First-principles data

## La<sub>5</sub>RuSn<sub>2</sub>(010) surface (Pbam), 18.7 Å thick film
r2SCAN+D3(BJ)+SOC results
electron work function: 2.84 eV

## Rb<sub>2</sub>KYF<sub>6</sub> (P2<sub>1</sub>/c), Va<sub>F</sub><sup>0</sup> (site 2 of 3), supercell size: 40 atoms, reference: pure elements
DFT-HSE06 results
E<sub>f</sub>: 6.56 eV